{"formula": "MgTa₂O₆", "sg": "No. 146", "case": "temperature: 300", "xc": "r²SCAN", "κL along the highest-κ direction at room temperature (r2SCAN, BTE) [W/m-K]": 10.77, "isotopically pure average lattice thermal conductivity at room temperature (r2SCAN, BTE) [W/m-K]": 9.84, "proportion of heat-carrying phonon scattering due to four-phonon interactions in an r2SCAN BTE calculation at room temperature [%]": 3.5, "MFP below which phonons contribute 50% of κ_lat at room temperature (r²SCAN, BTE) [nm]": 52.0, "r2SCAN-BTE κl ∥ a at room temperature [W/m-K]": 9.35, "κ_lat,b (300 K, BTE, r2SCAN) [W/m-K]": 9.35}